HSE06 gives the (40-1) surface of Sn2TeSe6 [C2/m] (ending in Se over Sn, from the bulk band edges) an E_vac − E_CBM of 5.13 eV.